Computed values

We ran r²SCAN+D3(BJ) on Bi_Se (site 3 of 3) in trigonal ordered MoSe1.5Te0.5 [P3m1] (under -1.5% of biaxial strain in the (0001) plane, 1 in 12) (remark: doubtful: the moment doesn't fit the electron count, so bands are partly filled on this k-mesh) and found that its net spin moment of the cell is 0.750 μB and its largest spin moment on one atom is 0.095 μB. When Sb_In⁰ (next to 1 As, 1 P and 2 Sb) in monoclinic In4PAs2Sb [Pm] (32-atom cell) is calculated with DFT (PBEsol) (remark: doubtful), the net spin moment of the cell is 0.332 μB and the largest spin moment on one atom is 0.050 μB. We ran r²SCAN+rVV10 on Sn substituting for Bi (site 1 of 2) in ScBi2AlO6 [R3] (1 in 6) (remark: doubtful) and found that its net spin moment of the cell is 1 μB. When Si_As in trigonal AlIn2P2As [P3m1] (1 in 4) is calculated with DFT-LDA (remark: doubtful), the net spin moment of the cell is 0.000 μB and the largest spin moment on one atom is 0.000 μB. We ran PBE+D3(BJ) on Cl_O (5-fold site) in hexagonal Be3BaO4 [P-62c] (1 in 32) and found that its net spin moment of the cell is 1.001 μB and its largest spin moment on one atom is 0.032 μB. We ran DFT (PBEsol) on V_Cl⁰ in orthorhombic Cs4PCl [Pmc2_1] (24-atom cell) (remark: doubtful: the moment doesn't fit the electron count, so bands are partly filled on this k-mesh) and found that its net spin moment of the cell is 0.853 μB and its largest spin moment on one atom is 0.008 μB. We ran DFT (PBEsol) on Pb substituting for Al (site 1 of 2) in ScInAl2O6 [R3] (1 in 8) and found that its net spin moment of the cell is 0.987 μB and its largest spin moment on one atom is 0.253 μB. We ran PBE+D3(BJ) on Se_Br in vacancy-ordered double perovskite SnCs2Br6 [Fm-3m] (16.7% Se) and found that its net spin moment of the cell is 1 μB and its largest spin moment on one atom is 0.847 μB.